Calculated properties

Within LAK on r2SCAN geometries, a Ga atom (bonded to 4 O; 3.88 Å from the defect) at an O vacancy (charge +2; the missing O was bonded to 2 Ga and 1 Zn; nearest metals Zn at 2.5 Å, Ga at 2.9 Å, Ga at 2.9 Å, Zn at 2.9 Å and Ga at 3.1 Å) in a-Ga-Zn-O (cation ratio Ga:Zn = 1:1) (remark: such values missed their lab check; a learned potential made the glass; includes a lasting rearrangement of the glass) is found to have a nuclear quadrupole coupling constant C_Q of ⁷¹Ga of -6.6 MHz.

Mn at the Σ7(321)[1̄11] symmetric tilt GB in fcc Cu (sitting substitutionally on Cu positions, solute excess counted as 4.18 solute atoms per nm²) was studied in r2SCAN + Landauer transport (remark: this method missed its lab check on pure metals' clean boundaries; the solute changed the boundary's structure; the functionals differ widely on the added resistance; what a magnetic solute adds depends strongly on the functional; may not be converged), where its RA of the spin-up channel alone equals 0.312 fΩ m² and its spin-down RA product equals 0.522 fΩ m².

A surface In atom (bonded to 5 O; 1.5 Å below the adsorbate-free surface's top heavy atom) beside the adsorbed product of the step O-H* + InMe3 → O-InMe2* + CH4 on OH-terminated bixbyite In₂O₃(111) with a bridging OH density of 3.4 nm⁻² (coverage = 0.56/nm2) was studied in PBEsol ΔSCF on r2SCAN+rVV10 geometries (remark: its lab check passed, but had no case like this; its calibration, in a metal, may not carry over; the product may have lower forms), where its E_B(In 3d5/2) (adsorbate-free surface E_vac = 0, calibrated to one experimental line) equals 448.66 eV.

Within rev-vdW-DF2, CH2NH adsorbed on Al-terminated D023-ZrAl3(110) is found to have a change in zero-point energy upon adsorption of 0.06 eV, a total net Bader charge summed over the adsorbate atoms of -1.48 e, a work function change upon adsorption at one adsorbate per 1.47 nm² of -0.08 eV and a maximum harmonic vibrational wavenumber of the adsorbate of 3312 cm-1.

Within DD-r2SCAN, a Na substitutional on Mg in MgO (magnesium monoxide) (net spin moment: 1 μB for charge 0, 0 μB for charge -1) (remark: from an extrapolated curve; such barriers missed their lab check, and real ones can be far lower) is found to have a classical hole capture barrier at charge -1 from the configuration coordinate diagram of 0.00 eV and a Marcus barrier height for hole trapping at the defect with charge -1 of 0.00 eV.

Within rev-vdW-DF2, an ordered monolayer of the carboxylic acid C12H22O2 (R-COOH → RCOO* + H*, R = undec-10-enyl, H* on a surface anion) on uncovered (110) surface of TiO₂ with the rutile structure (surface density 3.49 molecules per nm², 2 in each cell) (remark: this kind of calculation missed its lab check; sensitive to the slab's thickness; such changes were mostly too negative; protons moved, so the layer isn't quite the equation's product) is found to have a ΔΦ (vacuum level shift, no band bending) of -1.42 eV.

Within DFT (r2SCAN), an O atom (bonded to 1 Ga and 2 Zn; to 1 In, 1 Ga and 1 Zn without the defect; 3.77 Å from the defect) at an O vacancy (charge +2; the missing O was bonded to 2 Ga and 2 Zn; nearest metals Zn at 2.1 Å, Ga at 2.5 Å, Zn at 2.5 Å, Ga at 3.3 Å and Ga at 3.3 Å) in a-In–Ga–Zn–O with cation ratio In:Ga:Zn = 1:3:6 (remark: not checked against measurements; a learned potential made the glass; includes a lasting rearrangement of the glass; without the cell's charged background, about 0.2 eV higher per unit of positive charge; with the core hole its sign may differ) is found to have an initial-state O 1s core-level shift (CLS) from the mean O binding energy in the defect-free film of -0.61 eV and an O 1s binding energy shift without final-state effects, relative to the same atom in the absence of the defect of -0.12 eV.

Vacancy-mediated vanadium diffusion in Ta₂C (ditantalum carbide) in P3̄m1 (replacing tantalum, with a tantalum-site vacancy as its partner) was studied in optB86b-vdW on r2SCAN geometries (remark: the same calculation in r2SCAN missed its lab check), where its Q at fixed vacancy concentration equals 3.02 eV.

A complex of interstitial H and a N substitutional on O in hexagonal lanthanum sesquioxide in P3̄m1 (charge +1, spin 1/2, on the O site with 6 La at a mean 2.73 Å, about C1 symmetry, nucleus: La with 6 O at 2.31 to 2.79 Å and 1 N at 2.80 Å, 2.8 Å from the atom with the most spin) was studied in DD-PBE0 on HSE06 geometries (remark: this charge is never the stable one; the isotropic part lacks core polarization), where its ¹³⁹La isotropic hyperfine coupling constant equals 5.65 MHz and its axial component T of the ¹³⁹La A-tensor (A∥ = a_iso + 2T) equals 12.9 MHz.

The reaction Si-CH3 + HBr → Si-Br + CH4 of one molecule with one Si-CH3 bond in hydrogenated amorphous silicon carbide (SiC:H) with 42% H (modelled as Si40C44H60) (at one 1.89 Å bond picked for a low product, with the attacked Si bonded to 4 C, and the leaving C to 3 H and 1 Si at angles of 104°, 109° and 122° to the bond) was studied in transition-state theory on r2SCAN+rVV10 (remark: not checked against measurements; the glass is a bond-switching model; the highest of 2 saddles; a higher saddle may lie on the way; no tunnelling or back reaction), where its log10 of the pre-exponential factor in s⁻¹ at 25 °C, including the zero-point contribution equals 12.3, its base-10 logarithm of the unimolecular rate constant in s⁻¹ for reaction of the pre-reactive complex at 400 °C equals -2.1, its log10 per-bond rate (s⁻¹, equilibrated with 1 bar of gas, 400 °C) equals -7.4, its log10 of the pre-exponential factor in s⁻¹ at 400 °C, including the zero-point contribution equals 12.2, its base-10 logarithm of the unimolecular rate constant in s⁻¹ for reaction of the pre-reactive complex at 900 °C equals 4.0 and its log10 per-bond rate (s⁻¹, equilibrated with 1 bar of gas, 900 °C) equals -2.0.

Within RPBE//rev-vdW-DF2, MeCpH* on Rh(100) (MeCpH: 1-methylcyclopentadiene) (remark: the same calculation in rev-vdW-DF2 missed its lab check on binding energies) is found to have a harmonic free energy of adsorption at 10 Pa and 200 °C of 0.43 eV, a harmonic free energy of adsorption at 10 Pa and 300 °C of 0.72 eV and a harmonic free energy of adsorption at 10 Pa and 400 °C of 1.01 eV.

A complex of interstitial H and a Ca substitutional on Al in AlN (aluminium nitride) (charge -1, spin 1/2, about Cs symmetry, nucleus: Al with 4 N at 1.85 to 1.94 Å and 1 H at 2.00 Å, 2.0 Å from the atom with the most spin, mean of 2 alike) was studied in DD-PBE0 on HSE06 geometries (remark: this charge is never the stable one), where its ²⁷Al C_Q equals 2.34 MHz and its local spin population from Voronoi analysis equals 0.002 electrons.

Within r2SCAN ΔSCF, an In atom (with a share of the trapped electrons; neighbours O at 2.19, 2.25, 2.27 and 2.27 Å; nearest metal In at 2.98 Å; 2.76 Å from the defect) at interstitial H (charge -1; as a hydroxyl; nearest metals Ga at 2.5 Å, Ga at 2.6 Å, Ga at 2.6 Å, In at 2.8 Å and In at 2.8 Å) in amorphous In-Ga-Zn oxide (In:Ga:Zn = 3:2:1) (remark: not checked against measurements; a learned potential made the glass; it may ionize in a larger cell; metals trap two of the electrons, and in HSE06 such forms are almost never as stable as charge +1; includes a lasting rearrangement of the glass; without the cell's charged background, about 0.2 eV higher per unit of positive charge) is found to have an In 3d BE shift vs. mean In BE of the defect-free film of -0.26 eV.

the reaction SiH3CH3* → SiH2CH3* + H* on Si-terminated MnP-type RhSi(011) (axes b < a < c) precovered with 4.4 CH2CHCH2 per nm² (1.58 nm² cell) was studied in harmonic transition-state theory on r2SCAN+rVV10//rev-vdW-DF2 (remark: the same calculation in rev-vdW-DF2 missed its lab check on clean surfaces' barriers; the barrier may be too high, as the path starts above the reactants' lowest state; the saddle is mainly another motion than the bond's breaking), where its log10 of the rate constant of the forward reaction in s⁻¹ at 200 °C equals 4.3, its log10 of the rate constant of the forward reaction in s⁻¹ at 300 °C equals 5.4, its log10 of the rate constant of the forward reaction in s⁻¹ at 400 °C equals 6.1, its lg(k_rev/s⁻¹) at 300 °C, site-normalised, unit coverages equals 1.3 and its common logarithm of the reaction probability per surface collision from the gas phase at 300 °C, layer blocking not included equals -7.1.

BaZrO₃ (perovskite, 8 f.u. cell, 1 Zn in place of Zr, 2 La in place of Ba) (space group P1, fully optimized lattice, most stable atomic arrangement found) was studied in DFT (LDA) (remark: not checked against measurements), where its computed band gap equals 2.67 eV.

An In atom (bonded to 4 O at 2.05 to 2.11 Å) in amorphous In-Ga-Zn oxide (In:Ga:Zn = 1:4:1) (defect-free, quenched sample 8) was studied in r2SCAN with semicore states (remark: such values missed their lab check, which had only other elements; a learned potential made the glass), where its QCC C_Q for In-115 equals 258 MHz.